With HSE06 hybrid DFT, we obtain for tetragonal NbNiSi in P4/nmm, No. 129 a calculated energy gap of 0.00 eV.

Calculations on LiPt2Au9 in P-3m1 with DFT-LDA yield a cell volume per atom of 15.9 Å³/atom.

With DFT (PBEsol), we obtain for monoclinic FrRbAg$_2$TeSe in C2/m, No. 12 a transverse elastic wave velocity in the polycrystal of 1.603 km/s and a θ$_D$ from elastic constants of 165.8 K.

With r2SCAN meta-GGA, we obtain for In4AlPAs4 in R3m (-3% uniaxial strain along [11-20]) a cell volume per atom of 26.4 Å³/atom.

Calculations on tetragonal La$_2$Zn$_2$PSbO$_2$ in P4mm, No. 99 (ε = +3% along [100], all other strain components zero) with HSE06 hybrid DFT yield a calculated energy gap of 0.62 eV.

Calculations on rhombohedral Ti$_2$PdN in R3m, No. 160 with DFT (PBEsol) yield a c$_{13}$ of 123.3 GPa, a c$_{33}$ of 376.5 GPa, a c$_{44}$ of 52.70 GPa, an orientationally averaged unscreened plasma frequency of 3.389 eV, a bare in-plane plasma frequency ω$_p$,ab of 3.868 eV and a Drude plasma frequency for light polarized along c of 2.127 eV.

With DFT (PBEsol), we obtain for SrCaTi2SnO8 in Cm a cell volume per atom of 13.3 Å³/atom.

With HSE06 hybrid DFT, we obtain for rhombohedral SrAgCuZn in R3m, No. 160 an electronic density of states near the Fermi level (within about 0.2 eV) of 0.395 states/eV per atom and an average electron speed at the Fermi level of 8.544 10⁵ m/s.

With DFT (PBEsol), we obtain for trigonal BaMgCu$_2$P$_2$ in P$\bar{3}$m1, No. 164 (+1% biaxial strain in (11$\bar{2}$0), no Poisson relaxation) an electronic density of states near the Fermi level (within about 0.2 eV) of 0.112 states/eV per atom, a strain energy of 2.066 meV atom⁻¹ and a half-trace of the in-plane stress tensor (compression negative) of 1.768 GPa.

With HSE06 hybrid DFT, we obtain for cubic Li$_2$IrSb in F$\bar{4}$3m, No. 216 an electronic density of states near the Fermi level (within about 0.2 eV) of 0.364 states/eV per atom and an average electron speed at the Fermi level of 8.646 10⁵ m/s.

Calculations on tetragonal MgHfPd in P4/nmm, No. 129 with DFT (PBEsol) yield an electronic density of states near the Fermi level (within about 0.2 eV) of 0.535 states/eV per atom.

With PET-MAD-S 1.6 (machine-learned potential), we obtain for tetragonal FrInO$_2$ in I$\bar{4}$2d, No. 122 (+2% strain applied along the [100] axis) a cell volume per atom of 21.9 Å³/atom.

Calculations on tetragonal TiPd in P4/nmm, No. 129 with GAM (remark: doubtful: it relaxed to a cell whose proportions differ from the given one's by over 8%) yield an electronic density of states near the Fermi level (within about 0.2 eV) of 0.976 states/eV per atom and an average electron speed at the Fermi level of 2.215 10⁵ m/s.

Calculations on CdPb4SSe4 in I-4m2 (on the lattice of CdHg4SSe4) with PET-OMAD-S (machine-learned potential) (remark: without LO-TO splitting) yield an ω$_{max}$(Γ) of 286 cm^-1.

Calculations on tetragonal CaRuCoSi$_2$ in I$\bar{4}$m2, No. 119 with r2SCAN meta-GGA yield a phonon-limited basal-plane resistivity at 300 K of 28.60 μΩ cm, a ρ$_{ph}$(300 K) along c of 18.49 μΩ cm, an electron-phonon coupling strength λ of 0.346 and an electronic mean free path ℓ at 300 K of 6.207 nm.

Calculations on monoclinic Pb$_2$O$_3$ in P2$_1$/c, No. 14 (under 12 GPa) with HSE06 hybrid DFT yield a calculated E$_g$^dir of 2.141 eV.

With r2SCAN meta-GGA, we obtain for TiTe in I41md (on the lattice of HfTe) (remark: without LO-TO splitting) an ω$_{max}$(Γ) of 206 cm^-1.

With CHGNet 0.3.0 (machine-learned potential), we obtain for MAX-phase Ti$_2$AlN (biaxial ε$_∥$ = +1%, (0001) plane) a strain energy of 1.331 meV atom⁻¹ and a half-trace of the in-plane stress tensor (compression negative) of 1.498 GPa.

With SevenNet-0 (machine-learned potential), we obtain for cubic AgCu$_4$In in F$\bar{4}$3m, No. 216 an incompressibility of 117 GPa.

With DFT (PBEsol), we obtain for CdAs2 in Pna21 a cell volume per atom of 26.9 Å³/atom.

Calculations on tetragonal Zr$_2$Cu$_3$ in P4/nmm, No. 129 with DFT (PBEsol) yield a softest optical mode frequency at q = 0 (negative if unstable) of 59.58 cm^-1.

Calculations on monoclinic Sr$_2$Au$_2$Sn in C2/m, No. 12 with SevenNet-l3i5 (machine-learned potential) yield a maximum zone-centre phonon frequency ω$_{max}$ of the modelled cell of 107.6 cm^-1.

With SCAN, we obtain for orthorhombic Y$_2$CoNiIn$_4$ in Amm2, No. 38 an electronic density of states near the Fermi level (within about 0.4 eV) of 0.630 states/eV per atom.

Calculations on tetragonal ordered Mg$_{0.5}$Zn$_{0.5}$Zr in P4/mmm, No. 123 with DFT-LDA yield a cell volume per atom of 18.6 Å³/atom.